Computed values

According to r2SCAN+SOC, the (100) surface of PdAuAg4 (C2/m) (12.8 Å film) (remark: doubtful) has an electron work function of 4.21 eV. According to rMGGAC, the (110) surface of MgLa2Al (Fm-3m) (13.5 Å film) has an electron work function of 3.34 eV. At the r2SCAN level, a (100)-oriented Ag5Cu3 surface (No. 107) (slab thickness = 9.9 Å) shows an electron work function of 4.23 eV. According to HSE06, a (111)-oriented L12 NbRh3 surface (slab thickness = 4.4 Å) has an electron work function of 4.80 eV.